Simulation summary

Crystal, Symmetry, Case, Theory, Result
NiAl (nickel monoaluminide), No. 221, "F adatom on the (110) surface, F adsorbed at the step and coordinated to 1 Al in the edge row, on unreconstructed stepped (5 4 -1) with 10.5 Å terraces and steps parallel to [1-11], one F every 9.9 Å along the step", PBEsol, height above the unrelaxed step edge 1.23 Å; offset from the unrelaxed step edge towards the lower terrace (the lower of its 2 distinct values) 0.59 Å; offset from the unrelaxed step edge towards the lower terrace (the higher of its 2 distinct values) 0.62 Å; shortest F-Al distance 1.73 Å
Rh (rhodium), No. 225, "solute element Cu at the (111)-oriented free surface, unreconstructed stepped (332) surface, 12.3 Å wide terraces, close-packed B steps with triangular microfacets, one step-edge Rh replaced by Cu every 8.0 Å along the edge", PBEsol, height above the unrelaxed step edge -0.11 Å; offset from the unrelaxed step edge towards the lower terrace -0.11 Å; shortest Cu-Rh distance 2.56 Å
Ir (iridium), No. 225, "solute element Al at the (111)-oriented free surface, unreconstructed stepped (332) surface, 12.5 Å wide terraces, close-packed B steps with triangular microfacets, one step-edge Ir replaced by Al every 8.1 Å along the edge", PBEsol, height above the unrelaxed step edge -0.08 Å; offset from the unrelaxed step edge towards the lower terrace -0.14 Å; shortest Al-Ir distance 2.61 Å
Cu (copper), No. 225, "solute element Co at the (100)-oriented free surface, unreconstructed vicinal (9 -1 1) surface, steps along [011], terrace width 11.4 Å, one Co per 7.6 Å of step length, Co adatom attached to the step", PBEsol, height above the unrelaxed step edge -0.21 Å; offset from the unrelaxed step edge towards the lower terrace 2.43 Å; shortest Co-Cu distance 2.35 Å